DFT results

We ran DFT (PBEsol) on Ir on Al's site at the 1/2⟨110⟩ 60° dislocation in Al (Fm-3m) (Burgers vector 1/2⟨110⟩, line along ⟨110⟩, glide plane (111), one defect per 8.5 Å of line) and found that its shortest interatomic distance to Ir in the bulk crystal is 2.76 Å and its q_Löwdin(Ir), bulk is 0.28 e.

We ran r2SCAN meta-GGA on La migration by the vacancy mechanism in Pd2Si (P-62m) (on Pd's site, paired with a vacancy of Pd) and found that its lanthanum Bader net charge in the minimum-energy state is 1.60 e, its magnetic moment of La in the lowest-energy state is 0 μ_B, its defect-induced volume change upon relaxation, lowest-energy state is 16.0 Å^3, its shortest La-Pd distance in the lowest-energy state is 2.90 Å and its shortest La-Si distance in the lowest-energy state is 3.10 Å.

We ran PBEsol (partly with r2SCAN force constants) + T-matrix on a F atom occupying a C lattice site in 4H-SiC (4H, C(h) site, q = +1, F off-site after relaxation) (remark: not checked against measurements; the defect's scattering is probably a little low; a charged defect's resonance can depend on the cell's size; from a small supercell, whose images affect the defect strongly; rough, as an atom is too loosely held to be harmonic) and found that its lowest phonon resonance frequency (sharp or broad resonance) in the scattering phase shifts is 3.4 THz.

We ran r2SCAN with HSE06 band edges on a Hf atom occupying an Al lattice site in Al3 Ga1 P4 (P$\bar{4}$3m) (chemically ordered alloy, growth conditions giving the lowest formation energy, Δμ(Hf) = -1.82 eV, Δμ(Al) = -0.44 eV with respect to elemental Hf and Al) (remark: not checked against measurements) and found that its formation energy at the VBM for charge state +1 is 0.92 eV and its formation energy with the Fermi level at midgap is 2.07 eV.

We ran DFT (PBEsol) on the band of the skeletal bend at C bonded to three C and Pt (mixed with the skeletal bend at CH bonded to two C, Ir and Pt; Ir-C stretch of CH2 bonded to C and Ir; the 2nd highest in wavenumber of 3 such; one mode per cell) at the reacting site after the step Pt(MeCp)Me3 → C9H15Pt* + H* (Pt(MeCp)Me3 dissociates at a C-H bond of the ring's methyl) on clean Ir(111) (cell covering 1.0 square nanometres) (remark: not checked against measurements; the product may have lower forms) and found that its IR intensity per cell with the field normal to the surface is 6.8 km/mol.

We ran r2SCAN meta-GGA on (001) cleavage with Hf replacing Mo atoms at the fracture plane in Mo1 Si2 (I4/mmm) (C11b-type structure, Hf coverage 2.44 nm⁻² (1 per 4 in-plane primitive cells), neutral supercell, cut across a 1.33 Å interplanar gap, both faces Si-terminated) and found that its cohesive stress at a rigid separation of 2.2 Å is 4.88 GPa.

We ran HISS on a H–W defect pair (H$_{i}$–W$_{Hf}$) in Hf1 O4 Zr1 (Pc) (total magnetization (μB): 2 for q = +1, 1 for q = 0, metastable minimum for q = +1) (remark: this method missed its lab check) and found that its (+/0) CTL above the VBM is 4.48 eV and its (+/0) CTL below the CBM is 2.01 eV.

When a H–La defect pair (H$_{i}$–La$_{Hf}$) in Hf1 O4 Si1 (I4$_1$/amd) (charge +2, spin 1, about C1 symmetry, nucleus: O with 1 Si at 1.66 Å and 2 Hf at 2.20 to 2.31 Å, 7.76 Å from the atom with the most spin) is calculated with PBEsol on HSE06 geometries (remark: the defect's images may have set the spin's place), the isotropic ¹⁷O HFCC is -19.1 MHz, the ¹⁷O anisotropic HFCC A$_{aniso}$ (A∥ = A$_{iso}$ + 2A_aniso) is -27.9 MHz and the N↑ − N↓ in the atom's Voronoi cell is 0.349 electrons.